Calculated properties

Calculations on a Cl atom (bonded to Al, and to Ti of the surface; one of 2 alike) of intact adsorbed AlMeCl2 on clean (100)-oriented TiN surface (adsorbate coverage of 0.86 per nm²) with r2SCAN+rVV10 yield a bond distance R(Cl–Al) of 2.20 angstrom, a d(Cl–Ti_surf) of 2.65 angstrom and a height h above the top non-H atom of the adsorbate-free slab of 2.5 angstrom.